Computed values

Calculations on Ag4CuF7 (space group #2) with r2SCAN+U yield a theoretical bandgap of 0.59 eV.
Calculations on Y5ScAl3 (space group P-62m) with r2SCAN yield a net magnetic moment μ of 0.28 μB/atom.